Computed values

| Crystal | Space group | System | Method | Result |
|---|---|---|---|---|
| ordered Ba1.5Ca0.5HfS4 | P-3m1 | - | GW (G0W0@HSE06) | computed band gap Eg 4.00 eV |
| Mn3B4 | Immm | -1% (010) biaxial strain | SevenNet-0 (machine-learned potential) | total energy per atom referenced to zero strain 1.632 meV/atom; avg. in-plane stress (+ = tension) -3.265 GPa |